According to r2SCAN+U shifted to the HSE06 gap, Mn2LuO5 in Pbam, orthorhombic has a refractive index na at 589 nm of 2.27, an index of refraction along b at a wavelength of 589 nm of 2.41 and a c-axis refractive index at 589 nm of 2.46.
At the r2SCAN+rVV10 shifted to the HSE06 gap level, C4H8GeO8 in P21/c, monoclinic shows a principal refractive index at 589 nm (33° from a) of 1.57, an index of refraction along b at a wavelength of 589 nm of 1.64 and a n (λ = 589 nm, E at 47° to c) of 1.65.
At the r2SCAN+U shifted to the HSE06 gap level, potassium hexafluorochromate(IV) in P63mc, hexagonal shows a refractive index perpendicular to the c axis at 589 nm of 1.55 and a c-axis refractive index at 589 nm of 1.54.
At the r2SCAN+rVV10 shifted to the HSE06 gap level, NaPbScCl6 in P-31c shows a refractive index perpendicular to the c axis at 589 nm of 1.92 and a c-axis refractive index at 589 nm of 1.84.
At the r2SCAN+rVV10 shifted to the HSE06 gap level, TaO2Cl in Cmcm shows a refractive index na at 589 nm of 2.32, an index of refraction along b at a wavelength of 589 nm of 2.10 and a c-axis refractive index at 589 nm of 2.19.
According to r2SCAN shifted to the HSE06 gap, indium oxide in C2/m, monoclinic has a principal refractive index at 589 nm (30° from a) of 2.08, an index of refraction along b at a wavelength of 589 nm of 2.09 and a n (λ = 589 nm, E at 14° to c) of 2.09. In experiments on In2O3 (Ia-3), the refractive index is 2.05 (298 K, at photon energy near the band gap).
At the r2SCAN shifted to the HSE06 gap level, NbRhO4 in P2/c, monoclinic shows an index of refraction along b at a wavelength of 589 nm of 2.87, a principal refractive index at 589 nm (40° from a) of 2.92 and a n (λ = 589 nm, E at 41° to c) of 3.01.
According to r2SCAN shifted to the HSE06 gap, Rb3SiH7 in P4/mbm has a refractive index perpendicular to the c axis at 589 nm of 1.75 and a c-axis refractive index at 589 nm of 1.77.
At the r2SCAN shifted to the HSE06 gap+SOC level, CaSbO2At in Cmcm, orthorhombic shows a refractive index na at 589 nm of 2.57, an index of refraction along b at a wavelength of 589 nm of 2.40 and a c-axis refractive index at 589 nm of 2.48.
According to r2SCAN+rVV10 shifted to the HSE06 gap, RuHgTlCl6 in C2, monoclinic has a n (λ = 589 nm, E at 20° to c) of 1.75, an index of refraction along b at a wavelength of 589 nm of 1.97 and a principal refractive index at 589 nm (45° from a) of 2.03.
According to r2SCAN shifted to the HSE06 gap, InKCl2F2 in P4/mmm, tetragonal has a refractive index perpendicular to the c axis at 589 nm of 1.55 and a c-axis refractive index at 589 nm of 1.66.
At the r2SCAN shifted to the HSE06 gap level, BaB2Se4 in I4/m shows a refractive index perpendicular to the c axis at 589 nm of 2.40 and a c-axis refractive index at 589 nm of 2.59.